Calculations on the S_Si–Au_Si center in c-elemental silicon (charge +1, spin 1, about C3v symmetry, nucleus: Si with 4 Si at 2.35 to 2.36 Å, 5.93 Å from the atom with the most spin, mean of 6 alike) with HSE06 (remark: the ground state is unsure; the isotropic part lacks core polarization) yield a ²⁹Si isotropic hyperfine coupling constant of -11.1 MHz and a ²⁹Si anisotropic hyperfine parameter b (with A∥ = a + 2b) of -2.35 MHz.

With r2SCAN on HSE06 geometries, we obtain for the V_C–Ga_Si center in 4H-carborundum (4H polytype, charge 0, spin 1/2, on the hexagonal site of Si and the quasi-cubic site of C, about Cs symmetry, nucleus: Si with 4 C at 1.88 to 1.89 Å, 3.03 Å from the atom with the most spin, mean of 2 alike) (remark: the isotropic part lacks core polarization) a ²⁹Si isotropic hyperfine coupling constant of -24.7 MHz and a ²⁹Si anisotropic hyperfine parameter b (with A∥ = a + 2b) of -2.92 MHz.